Simulation summary

1. monoclinic HfO₂ (P2₁/c), rhodium interstitial (Rhᵢ), charge +2, spin 1/2, about Ci symmetry, nucleus: O with 1 Rh at 2.00 Å and 3 Hf at 2.13 to 2.21 Å, 2.0 Å from the atom with the most spin, mean of 2 alike: r2SCAN on HSE06 geometries (remark: in a test radical the isotropic part was over 25% off the all-electron value) a_iso(¹⁷O) -4.29 MHz, ¹⁷O anisotropic HFCC A_aniso (A∥ = A_iso + 2A_aniso) -3.68 MHz